1. CoAuIn [No. 156]: GGA-PBEsol formation energy 0.13 eV atom⁻¹